- bare Ir(111), tricarbonyl(trimethylenemethane)ruthenium adsorbed, 1.02 nm² cell, gas at 10 Pa: transition-state theory on optB88-vdW//r2SCAN+rVV10 (remark: not checked against measurements; the adsorbed molecule has a nearly broken bond) log10(equilibrium coverage) of the molecularly adsorbed species at 250 °C, as a fraction of sites and with reactions neglected 0.0
- a-Ta2O5 with an OH site density of 4.7 sites/nm², tetrakis(dimethylamido)hafnium adsorbed on a full inhibitor layer of butanethiol (bound by BuSH + OH* → C4H9S* + H2O; 3.1 per nm²), less one molecule per cell,, 10 Pa gas pressure, 1.27 nm² cell: transition-state theory on ωB97M-V//r2SCAN+rVV10 (remark: not checked against measurements; one patch of a glass that a learned potential made; the slab has a lower form; with estimated vibrations) log10(equilibrium coverage) of the molecularly adsorbed species at 250 °C, as a fraction of sites and with reactions neglected -4.1
- a-SiO2 with an OH site density of 4.1 sites/nm², MoO2Cl2 adsorbed on a full inhibitor layer of benzotriazole (bound by benzotriazole + OH* → C6H4N3* + H2O; 2.1 per nm²), 10 Pa gas pressure, 1.45 nm² cell: transition-state theory on r2SCAN+rVV10 (remark: not checked against measurements; one patch of a glass that a learned potential made; the slab has a lower form; with estimated vibrations) log10(equilibrium coverage) of the molecularly adsorbed species at 400 °C, as a fraction of sites and with reactions neglected -4.8
- a-HfO2 with an OH site density of 6.7 sites/nm², tetrakis(dimethylamido)hafnium adsorbed on a full inhibitor layer of CF3COOH (bound by CF3COOH + OH* → C2O2F3* + H2O; 4.2 per nm²), less one molecule per cell,, 10 Pa gas pressure, 1.19 nm² cell: transition-state theory on rev-vdW-DF2//r2SCAN+rVV10 (remark: not checked against measurements; one patch of a glass that a learned potential made; with estimated vibrations) log10(equilibrium coverage) of the molecularly adsorbed species at 250 °C, as a fraction of sites and with reactions neglected -9.2
- amorphous Al2O3 with 7.2 OH per nm², MoCl5 adsorbed on a full inhibitor layer of butyl(dimethylamino)dimethylsilane (bound by SiMe2(nBu)(NMe2) + H* → SiC6H15* + C2H7N; 2.7 per nm²), 1.11 nm² cell, gas at 10 Pa: transition-state theory on rev-vdW-DF2//r2SCAN+rVV10 (remark: not checked against measurements; one patch of a glass that a learned potential made; the slab has a lower form; with estimated vibrations) log10(equilibrium coverage) of the molecularly adsorbed species at 400 °C, as a fraction of sites and with reactions neglected -9.2
- bare Cu(111) surface, Hf(NO3)4 adsorbed, 10 Pa gas pressure, 0.88 nm² cell: transition-state theory on optB88-vdW//r2SCAN+rVV10 (remark: not checked against measurements; the adsorbed molecule has a nearly broken bond) log10(equilibrium coverage) of the molecularly adsorbed species at 250 °C, as a fraction of sites and with reactions neglected -4.6
- Ge(100)-(2×1), with one H on each dimer atom, (dimethylamino)trimethylsilane adsorbed, 1.28 nm² cell, gas at 10 Pa: transition-state theory on optB88-vdW//r2SCAN+rVV10 (remark: not checked against measurements) log10(equilibrium coverage) of the molecularly adsorbed species at 250 °C, as a fraction of sites and with reactions neglected -7.7
- H-passivated Si(100)-2×1 with each dimer atom bonded to one H, methoxo(methyl)bis(methylcyclopentadienyl)hafnium adsorbed, 10 Pa gas pressure, 1.18 nm² cell: transition-state theory on rev-vdW-DF2//r2SCAN+rVV10 (remark: not checked against measurements) log10(equilibrium coverage) of the molecularly adsorbed species at 250 °C, as a fraction of sites and with reactions neglected -9.3
- bare Ru(0001) surface, butylamine adsorbed, 10 Pa gas pressure, 1.01 nm² cell: transition-state theory on rev-vdW-DF2//r2SCAN+rVV10 (remark: this method missed its lab check on desorption) log10(equilibrium coverage) of the molecularly adsorbed species at 250 °C, as a fraction of sites and with reactions neglected 0.0
- Cu2O(100) surface bearing 5.6 bridging OH groups per nm², representing the native oxide of copper, MoCl5 adsorbed on a full inhibitor layer of butanethiol (bound by BuSH + OH* → C4H9S* + H2O; 5.6 per nm²), 10 Pa gas pressure, 1.43 nm² cell: transition-state theory on optB88-vdW//r2SCAN+rVV10 (remark: not checked against measurements; the adsorbed precursor is ionized, so this holds only at about one per cell; with estimated vibrations) log10(equilibrium coverage) of the molecularly adsorbed species at 400 °C, as a fraction of sites and with reactions neglected -6.2
- pristine TiN(100), bis(ethylcyclopentadienyl)ruthenium adsorbed on a full inhibitor layer of pyridine (bound by pyridine → C5H4N* + ½ H2; 4.5 per nm²), less one molecule per cell,, 10 Pa gas pressure, 1.78 nm² cell: transition-state theory on optB88-vdW//r2SCAN+rVV10 (remark: not checked against measurements; its electronic state is in doubt; with estimated vibrations) log10(equilibrium coverage) of the molecularly adsorbed species at 250 °C, as a fraction of sites and with reactions neglected -7.3
- a-Si3N4 surface bearing 4.3 NH2 groups and 4.3 NH groups per nm², Mo(CO)6 adsorbed on a full inhibitor layer of hexafluoroacetylacetone (enol) (bound by Hhfac + NH2* → C5HO2F6* + NH3; 1.7 per nm²), less one molecule per cell,, 10 Pa gas pressure, 1.16 nm² cell: transition-state theory on HSE06-D3(BJ)//r2SCAN+rVV10 (remark: not checked against measurements; one patch of a glass that a learned potential made; the slab has a lower form; with estimated vibrations) log10(equilibrium coverage) of the molecularly adsorbed species at 250 °C, as a fraction of sites and with reactions neglected -6.3
- bare Ta(110) surface, aniline adsorbed, 10 Pa gas pressure, 1.23 nm² cell: transition-state theory on optB88-vdW//r2SCAN+rVV10 (remark: not checked against measurements) log10(equilibrium coverage) of the molecularly adsorbed species at 250 °C, as a fraction of sites and with reactions neglected 0.0
- bare Mo(110) surface, Mo(CO)6 adsorbed on a full inhibitor layer of isopropanol (bound by iPrOH → C3H7O* + ½ H2; 3.9 per nm²), 10 Pa gas pressure, 1.54 nm² cell: transition-state theory on r2SCAN+rVV10 (remark: not checked against measurements; with estimated vibrations) log10(equilibrium coverage) of the molecularly adsorbed species at 250 °C, as a fraction of sites and with reactions neglected -9.9
- hydroxylated monoclinic ZrO2 (-111) surface with a bridging OH density of 4.5 nm⁻², acetylacetone (enol) adsorbed, 10 Pa gas pressure, 1.33 nm² cell: transition-state theory on ωB97M-V//r2SCAN+rVV10 (remark: not checked against measurements) log10(equilibrium coverage) of the molecularly adsorbed species at 250 °C, as a fraction of sites and with reactions neglected -2.2
- bare W(110) surface, HCOOH adsorbed, 10 Pa gas pressure, 1.13 nm² cell: transition-state theory on rev-vdW-DF2//r2SCAN+rVV10 (remark: this method missed its lab check on desorption) log10(equilibrium coverage) of the molecularly adsorbed species at 250 °C, as a fraction of sites and with reactions neglected 0.0
- amorphous TiO2 with 4.1 OH per nm², HfCl4 adsorbed, 1.46 nm² cell, gas at 10 Pa: transition-state theory on r2SCAN+rVV10 (remark: not checked against measurements; one patch of a glass that a learned potential made) log10(equilibrium coverage) of the molecularly adsorbed species at 250 °C, as a fraction of sites and with reactions neglected 0.0
- AlN(0001), with NH2 on three in four of the top Al atoms and NH3 on the rest, (1-ethyl-1,4-cyclohexadiene)(ethylbenzene)ruthenium adsorbed, 1.00 nm² cell, gas at 10 Pa: transition-state theory on optB88-vdW//r2SCAN+rVV10 (remark: not checked against measurements; crowded by its periodic images; the polar slab has an unscreened field) log10(equilibrium coverage) of the molecularly adsorbed species at 250 °C, as a fraction of sites and with reactions neglected -3.8